Simulation summary

With harmonic transition-state theory on rev-vdW-DF2, we obtain for NH₃* → NH₂* + H* on acac-precovered Rh(211) (1.7 acac/nm²) (1.78 nm² cell, acac: acetylacetonate) (remark: this method missed its lab check on clean surfaces' barriers) a log10 of the forward rate constant in s⁻¹ (200 °C) of 2.8, a log10 of the forward rate constant in s⁻¹ (300 °C) of 4.5, a log10 of the forward rate constant in s⁻¹ (400 °C) of 5.8 and a log10 of the backward rate constant in s⁻¹ (300 °C, per site at unit coverages) of 2.3.

Calculations on HCOOH* dissociating to HCO* + OH* on Ru(0001) carrying 1.3 preadsorbed (Cp) per square nanometre (1.59 nm² cell) with harmonic transition-state theory on RPBE//rev-vdW-DF2 yield a log10 of the forward rate constant in s⁻¹ (200 °C) of 7.0, a log10 of the forward rate constant in s⁻¹ (300 °C) of 7.9 and a log10 of the forward rate constant in s⁻¹ (400 °C) of 8.6.

Calculations on the reaction MoBr4* → MoBr3* + Br* on Mo(110) precovered with 10.7 H per nm² (1.12 nm² cell) with harmonic transition-state theory on optB88-vdW//rev-vdW-DF2 (remark: the same calculation in rev-vdW-DF2 missed its lab check on clean surfaces' barriers; it may split as it lands; may be too fast, as any rise to the separated fragments isn't counted) yield a log10 of the forward rate constant in s⁻¹ (200 °C) of 5.5, a log10 of the forward rate constant in s⁻¹ (300 °C) of 6.7 and a log10 of the forward rate constant in s⁻¹ (400 °C) of 7.6.

With harmonic transition-state theory on RPBE//rev-vdW-DF2, we obtain for the reaction Ni(iPr-dad)* → Ni* + iPr-dad* on Al-terminated NiAl(100) (iPr-dad: 1,4-diisopropyl-1,4-diazabutadiene) (remark: the saddle has no imaginary mode on a rigid slab; the barrier may be too low, as DFT didn't follow the whole path; an earlier saddle may be higher) a log10 of the forward rate constant in s⁻¹ (200 °C) of 4.3, a log10 of the forward rate constant in s⁻¹ (300 °C) of 5.7, a log10 of the forward rate constant in s⁻¹ (400 °C) of 6.7 and a log10 of the backward rate constant in s⁻¹ (300 °C, per site at unit coverages) of 2.1.

With harmonic transition-state theory on r2SCAN+rVV10//rev-vdW-DF2, we obtain for the surface reaction cyclo[C(CH₂)CHCHCHCH]* → cyclo[C(CH)CHCHCHCH]* + H* over the Si-terminated (210) facet of HfSi (axes b < c < a) (remark: the same calculation in rev-vdW-DF2 missed its lab check on barriers) a log10 of the forward rate constant in s⁻¹ (200 °C) of 1.8, a log10 of the forward rate constant in s⁻¹ (300 °C) of 3.7, a log10 of the forward rate constant in s⁻¹ (400 °C) of 5.1, a log10 of the backward rate constant in s⁻¹ (300 °C, per site at unit coverages) of 6.4 and a log10 of the reaction probability per collision from the gas (300 °C) of 0.0.

With harmonic transition-state theory on rev-vdW-DF2, we obtain for acac dissociation from adsorbed Ir(acac)(CO)₂ into Ir(CO)₂* + acac* on O-precovered Ir(111) (7.4 O/nm²) (1.61 nm² cell, acac: acetylacetonate) (remark: this method missed its lab check on clean surfaces' barriers; the barrier may be far too high, as the path may not begin at the reactant's lowest pose; DFT didn't follow the whole path; may be too fast, as any rise to the separated fragments isn't counted) a log10 of the forward rate constant in s⁻¹ (200 °C) of -3.3, a log10 of the forward rate constant in s⁻¹ (300 °C) of -0.4, a log10 of the forward rate constant in s⁻¹ (400 °C) of 1.6 and a log10 of the reaction probability per collision from the gas (300 °C, if the layer doesn't block it) of -3.5.

Calculations on the reaction Ti(CH3)Cl3* → TiCl3* + CH3* on Al-terminated γ-TiAl(110) precovered with 3.7 CH3CH(CH2)CH3 per nm² (1.37 nm² cell) with harmonic transition-state theory on optB88-vdW//rev-vdW-DF2 (remark: the same calculation in rev-vdW-DF2 missed its lab check on clean surfaces' barriers; the layer rearranges into a higher form than its reference, and a lower one may exist; the saddle has no imaginary mode on a rigid slab; may include a further rebuilding of the surface; may be too fast, as any rise to the separated fragments isn't counted) yield a log10 of the forward rate constant in s⁻¹ (200 °C) of 6.6, a log10 of the forward rate constant in s⁻¹ (300 °C) of 7.8 and a log10 of the forward rate constant in s⁻¹ (400 °C) of 8.6.

Calculations on Al(CH₃)₂Cl_ads + CuI_ads → Al(CH₃)₂ClI_ads + Cu_ads on mixed Al/Cu-terminated θ-CuAl₂(101) with harmonic transition-state theory on r2SCAN+rVV10//rev-vdW-DF2 (remark: the same calculation in rev-vdW-DF2 missed its lab check on barriers; only an estimate, as no saddle converged; further bonds break past the saddle) yield a log10 of the forward rate constant in s⁻¹ (200 °C, per site at unit coverages) of 3.6, a log10 of the forward rate constant in s⁻¹ (300 °C, per site at unit coverages) of 5.0, a log10 of the forward rate constant in s⁻¹ (400 °C, per site at unit coverages) of 6.0 and a log10 of the backward rate constant in s⁻¹ (300 °C, per site at unit coverages) of 10.1.

Calculations on the surface reaction CH₂CHCHC_ads → CHCHCHC_ads + H_ads on NiSi(010) terminated by both Ni and Si atoms (axis convention b < a < c) with harmonic transition-state theory on rev-vdW-DF2 (remark: this method missed its lab check on barriers) yield a log10 of the forward rate constant in s⁻¹ (200 °C) of 5.1, a log10 of the forward rate constant in s⁻¹ (300 °C) of 6.5 and a log10 of the forward rate constant in s⁻¹ (400 °C) of 7.5.

With harmonic transition-state theory on RPBE//rev-vdW-DF2, we obtain for the reaction CH3NH* → CH2NH* + H* on Al-terminated Ni2Al3(10-11) (remark: the barrier may be too low, as DFT didn't follow the whole path) a log10 of the forward rate constant in s⁻¹ (200 °C) of -0.4, a log10 of the forward rate constant in s⁻¹ (300 °C) of 1.9, a log10 of the forward rate constant in s⁻¹ (400 °C) of 3.6 and a log10 of the backward rate constant in s⁻¹ (300 °C, per site at unit coverages) of 2.4.

Calculations on the reaction AlClI2* → AlI2* + Cl* on Al-terminated D023-ZrAl3(110) with harmonic transition-state theory on RPBE//rev-vdW-DF2 yield a log10 of the forward rate constant in s⁻¹ (200 °C) of 11.8, a log10 of the forward rate constant in s⁻¹ (300 °C) of 12.0, a log10 of the forward rate constant in s⁻¹ (400 °C) of 12.1, a log10 of the backward rate constant in s⁻¹ (300 °C, per site at unit coverages) of 10.2 and a log10 of the reaction probability per collision from the gas (300 °C) of 0.0.

Calculations on Si(CH₃)₃(OC(CF₃)(CHC(CF₃)(O)))* → Si(CH₃)₂(OC(CF₃)(CHC(CF₃)(O)))* + CH₃* on the Cu(111) surface with harmonic transition-state theory on optB88-vdW//rev-vdW-DF2 (remark: the same calculation in rev-vdW-DF2 missed its lab check on barriers) yield a log10 of the forward rate constant in s⁻¹ (200 °C) of -6.5, a log10 of the forward rate constant in s⁻¹ (300 °C) of -3.1, a log10 of the forward rate constant in s⁻¹ (400 °C) of -0.7, a log10 of the backward rate constant in s⁻¹ (300 °C, per site at unit coverages) of 3.5 and a log10 of the reaction probability per collision from the gas (300 °C) of -14.0.

Calculations on SiI₂CH₃_ad → SiICH₃_ad + I_ad on TiSi₂(021) (C49 phase, Si termination, axes b > c > a) with harmonic transition-state theory on rev-vdW-DF2 (remark: this method missed its lab check on barriers; the surface itself rearranges) yield a log10 of the forward rate constant in s⁻¹ (200 °C) of 10.5, a log10 of the forward rate constant in s⁻¹ (300 °C) of 10.9, a log10 of the forward rate constant in s⁻¹ (400 °C) of 11.2 and a log10 of the backward rate constant in s⁻¹ (300 °C, per site at unit coverages) of 3.9.

Calculations on the cleavage of Cu(C₂H₅)* into Cu(C₂H₄)* and H* on Al/Cu-terminated η2-CuAl(001) (setting with b shortest and a longest) with harmonic transition-state theory on rev-vdW-DF2 (remark: this method missed its lab check on barriers; the barrier may be too low, as DFT didn't follow the whole path) yield a log10 of the forward rate constant in s⁻¹ (200 °C) of 3.8, a log10 of the forward rate constant in s⁻¹ (300 °C) of 5.5, a log10 of the forward rate constant in s⁻¹ (400 °C) of 6.6 and a log10 of the backward rate constant in s⁻¹ (300 °C, per site at unit coverages) of 8.0.